At the transition-state theory on rev-vdW-DF2//r2SCAN+rVV10 (no better than guessing on published processes) level, the initial uptake of (benzene)(1,3-cyclohexadiene)ruthenium after the inhibitor acetic acid (100 Pa; a full layer wherever it stays) on TiN(100) (bare) vs. a-Si3N4 (NH2: 4.3 nm⁻², NH: 4.3 nm⁻²) (precursor at 10 Pa) (remark: this method missed its lab check on sticking probabilities; first steps on ideal surfaces, not a film's selectivity; one patch of a glass that a learned potential made; the limits are for a further step that takes 1 s or no time; the slab has a lower form; this approach missed its lab check on selectivity; uptake on Si3N4 may be too low; uptake on TiN(100) is rough) shows a lower-bound log₁₀ uptake-rate ratio, TiN(100)/Si3N4, at 150 °C of -32.8, a lower-bound log₁₀ uptake-rate ratio, TiN(100)/Si3N4, at 250 °C of -26.6, a lower-bound log₁₀ uptake-rate ratio, TiN(100)/Si3N4, at 350 °C of -22.4, an upper bound of the log10 uptake-rate ratio of TiN(100) to Si3N4 at 150 °C of -21.3, an upper bound of the log10 uptake-rate ratio of TiN(100) to Si3N4 at 250 °C of -14.5 and an upper bound of the log10 uptake-rate ratio of TiN(100) to Si3N4 at 350 °C of -10.8.